A random distribution of nitrogen vacancies in Mo2N in I4_1/amd (12.0 defects per 100 lattice sites, i.e. 36% of the N sublattice) was studied in PBEsol (remark: the perfect host distorts too; even the perfect host changes shape in PBEsol, so it may not keep this structure; a cell changed shape, which a film might not allow), where its N(E_F) equals 0.67 states/(eV atom). Randomly distributed substitutional Ti on Si sites in TiSi2 in Cmcm (3.0 defects per 100 lattice sites, i.e. 5% of the Si sublattice) was studied in LDA on PBEsol geometries, where its N(E_F) equals 0.33 states/(eV atom).